- CaRuO3, (001) film, about 8 Å thick: r2SCAN meta-GGA (remark: doubtful) workfunction 4.21 eV
- LiBa₂AgP₂ (space group P-6m2, hexagonal): r2SCAN meta-GGA E_f -1.00 eV/atom
- Ti5MoCo4 (space group P4/mmm): HSE06 hybrid DFT density of states N(E) averaged over approximately EF ± 0.4 eV 0.677 states/eV per atom
- CuNi₅Se₈ (space group F-43m, cubic), Sn on the Ni site (4-fold site), 5% Sn: HSE06 hybrid DFT density of states N(E) averaged over approximately EF ± 0.4 eV 0.458 states/eV per atom
- NiSiSe (space group Pca2₁, orthorhombic): DFT (PBEsol) E_f -0.40 eV/atom
- CoPt4Cu5 (space group P-1): EAM (force field) bulk modulus 180 GPa
- WHf₂S₆ (space group P-31m, trigonal): OFR2 volume per atom 19.9 Å^3/atom
- NpSi₃ (space group P4/mmm, tetragonal), Hf on the Np site, 1 in 8: DFT (PBEsol) substitutional energy 0.26 eV
- SnZnS₂, Cu on the Zn site in a sheet, 1 in 8: AM05 (remark: doubtful) conduction band minimum below the vacuum level 5.55 eV
- Y₈Ge₅Te (space group I-4, tetragonal), Bi on the Ge site (site 1 of 2), 1 in 10: TM density of states N(E) averaged over approximately EF ± 0.4 eV 0.726 states/eV per atom
- Mg₃Sc₃CuGe₂ (space group P-62m, hexagonal): PET-OMAD-S (machine-learned potential) E_f -0.52 eV/atom
- TiTaWMo (space group F-43m, cubic), neutral antisite Mo on the W sublattice, 32-atom cell, from the pure elements: DFT-LDA (remark: doubtful: it includes the strain energy of another functional's geometry) defect formation enthalpy ΔHf -0.19 eV
- barium metal (Ba), (0001) thin film, about 14 Å thick, with Eu for the outermost Ba: DFT (PBEsol) workfunction 2.57 eV
- Co₂Ag₂Cu (space group R3m, rhombohedral), neutral vacant Co site (next to 3 Ag, 6 Co and 3 Cu), 35-atom cell, from the pure elements: SOGGA11 (remark: doubtful: it includes the strain energy of another functional's geometry) defect formation enthalpy ΔHf 0.91 eV
- Y₂Pt₆Si (space group C2/m, monoclinic), (110) facet, 9.5 Å film: r2SCAN meta-GGA mean nearest-neighbor separation 2.513 Å, film thickness t from the outermost nuclear positions 8.382 Å, minimum interatomic distance 2.351 Å
- TiRu₃RhAl₃ (space group P4mm, tetragonal), (110) facet, 10.6 Å film: r2SCAN meta-GGA mean nearest-neighbor separation 2.555 Å, film thickness t from the outermost nuclear positions 8.637 Å, minimum interatomic distance 2.500 Å
- MgLaCu₂Ga₂ (space group P-3m1, trigonal), (11-20) facet, 8.5 Å film: SG4 workfunction 3.70 eV
- Zr₄TiNbN₆ (space group P3m1, trigonal), C on the N site (site 2 of 6), 1 in 24: MACE-MPA-0 (machine-learned potential) substitutional energy 1.31 eV
- TaPd₃ (space group P2₁/m, monoclinic), Cu on the Pd site (site 4 of 4), 1 in 24: HSE06 hybrid DFT density of states N(E) averaged over approximately EF ± 0.4 eV 0.332 states/eV per atom
- Ba₃MnSb₂O₆ (space group P-3m1, trigonal), (10-10) facet, 15.0 Å film: DFT-LDA workfunction 2.89 eV
- Ir₄CoAl₅ (space group P4/mmm, tetragonal): DFT (PBEsol) lowest Γ-point phonon frequency excluding acoustic modes (imaginary reported as negative) 66.16 cm^-1
- CaCo₂P₂ (space group P4/nmm, tetragonal), (100) facet, 11.5 Å film: HISS workfunction 3.85 eV
- chalcopyrite silver gallium ditelluride, Se on the Ga site, 1 in 8: r2SCAN meta-GGA cell spin magnetic moment 1 μB, highest spin moment of any atom 0.230 μB
- CoCrAs₂ (space group Pmn2₁, orthorhombic), (100) facet, 6.9 Å film: HSE06 hybrid DFT workfunction 4.86 eV